First-principles data

## Fr2TlTaO4 (space group Imm2), S_{O} (5-fold site), 6.25% S
r²SCAN results
theoretical maximum gap around the Fermi energy: 3.908 eV
theoretical energy gap between occupied and unoccupied states: 3.908 eV

## BaNiSb (space group P213), (1 1 0) surface plane, 9.7 Å film
PBEsol results
electronic DOS in a window of about ±0.2 eV centered on the Fermi energy: 0.562 states/eV per atom

## Cs2IrOCl5 (space group Cmcm)
r²SCAN results
maximum site-projected spin moment: 0.840 μB

## In2Ga2Al3Sb7 (space group Imm2), Ga_{In}^0, 28-atom cell, from the pure elements
mBEEF results
remark: doubtful: it includes the strain energy of another functional's geometry
defect formation energy: 0.01 eV

## PtAu4 (space group I4/m), V_{Au}^0, 30-atom cell
r²SCAN results
electronic DOS in a window of about ±0.4 eV centered on the Fermi energy: 0.347 states/eV per atom

## Ga4Al4P7As (space group P1), H_{i}^0, 32-atom cell
r²SCAN+rVV10 results
remark: doubtful
net μ_spin per cell: 0.333 μB
maximum site-projected spin moment: 0.022 μB

## MgPbF6 (space group R-3), Sn_{Pb}, 1 in 4
HSE06 results
theoretical maximum gap around the Fermi energy: 5.615 eV
theoretical energy gap between occupied and unoccupied states: 5.615 eV

## YIr4Ge6 (space group I-42m), neutral Ge vacancy (site 1 of 2), 33-atom cell
r²SCAN results
average outward breathing displacement of the defect's nearest neighbours: 0.120 Å
maximum atomic displacement in the host lattice: 0.344 Å